Simulation summary

C13H14ClNO2S2 (space group P21)
functional: r2SCAN+rVV10
2p orbital population per C atom (occupied states): 2.7
occupied C 2p band center relative to the valence band maximum: -4.94 eV
1s orbital population per H atom (occupied states): 0.7
occupied H 1s band center relative to the valence band maximum: -5.41 eV
2p orbital population per O atom (occupied states): 4.7
occupied O 2p band center relative to the valence band maximum: -3.76 eV